ordered In₀.₂Al₀.₈As₀.₆Sb₀.₄ (space group R3m) / DFT-PBE / calculated direct band gap: 0.458 eV
ordered Sn₀.₅Ge₀.₅C₆ (space group R3m) / AM05 / cell volume per atom: 8 Å³/atom